reaction in water with reactants SiF(OSiH3)3 and H2SO4 and products SiF(OSiH3)2(OS(O)2(OH)) and SiH3(OH), undissociated molecules at 1 mol/L in pure water, no explicit solvent; ωB97M-V/SMD//B3LYP-D4 (remark: checked against only a few measurements); Gibbs free energy of reaction at 25 °C: 31.8 kJ/mol; electronic reaction energy ΔE: 24.5 kJ/mol
process Br2 + Al(OH)2(SbH2)(H2O) → SbH2Br + AlBr(OH)2(H2O) in the aqueous phase, undissociated molecules at 1 mol/L in pure water, no explicit solvent; DLPNO-CCSD(T)/CBS//B3LYP-D4 plus ωB97M-V/SMD solvation (remark: checked against only a few measurements); Gibbs free energy of reaction at 25 °C: -306.7 kJ/mol